First-principles data

When an ordered monolayer of the thiol C11H24OS (R-SH → RS* + ½ H2, R = 11-hydroxyundecyl) on bare Ag(111) (5.56 molecules per nm², 2 per cell) is calculated with BEEF-vdW on rev-vdW-DF2 geometries (remark: this kind of calculation missed its lab check; without the metal adatoms that real thiolates bind; such changes were mostly too negative), the ΔWF upon coating is 0.64 eV.